Simulation summary

Within r²SCAN+rVV10, a single O atom adsorbed on a free-standing 2H-WS₂ monolayer at +4% biaxial strain is found to have a most stable charge with Fermi level in mid gap of 0.00 e. Within dielectric-dependent range-separated hybrid r²SCAN, Co_Mo in free-standing monolayer 2H-MoS₂ is found to have a most stable charge with Fermi level in mid gap of 0.00 e, a highest stable charge of 1 e and a lowest stable charge of -2 e.